Simulation summary

Crystal	System	Theory	Remark	Quadrupole coupling C_Q of ¹⁷O [MHz]
amorphous InGaZnO4 cooled from the melt at 3 K/ps	O atom (bonded to 2 Ga and 2 Zn at 1.85 to 2.13 Å), defect-free quenched configuration #5	r2SCAN with semicore states	such values missed their lab check; a learned potential made the glass	-3.46
amorphous multicomponent oxide with In, Ga and Zn cations in a mole ratio of 1:2:1	O atom (bonded to 2 Ga and 1 Zn; 2.76 Å from the defect) at an O vacancy holding one H (charge -1; as H on metal; the missing O was bonded to 3 Ga; nearest metals Ga at 1.4 Å, Zn at 2.0 Å, Ga at 2.3 Å, Zn at 3.0 Å and Ga at 3.2 Å)	HSE06 on r2SCAN geometries	such values missed their lab check; a learned potential made the glass; metals trap two of the electrons, and in HSE06 such forms are almost never as stable as charge +1	5.30
amorphous multicomponent oxide with In, Ga and Zn cations in a mole ratio of 1:3:2	O atom (bonded to 1 In and 2 Zn; 3.45 Å from the defect) at an O vacancy (charge 0; the missing O was bonded to 1 In and 2 Ga; nearest metals Ga at 1.5 Å, Ga at 1.6 Å, In at 2.7 Å, Zn at 3.3 Å and In at 3.5 Å)	LAK on r2SCAN geometries	such values missed their lab check; a learned potential made the glass	5.85
amorphous multicomponent oxide with In, Ga and Zn cations in a mole ratio of 2:1:1	O atom (bonded to 3 In and 1 Zn; to 3 In without the defect; 3.37 Å from the defect) at interstitial H (charge -1; as a hydroxyl; nearest metals In at 2.5 Å, In at 2.7 Å, Zn at 2.7 Å, In at 2.8 Å and Ga at 3.0 Å)	LAK on r2SCAN geometries	such values missed their lab check; a learned potential made the glass; metals trap two of the electrons, and in HSE06 such forms are almost never as stable as charge +1; includes a lasting rearrangement of the glass	-2.37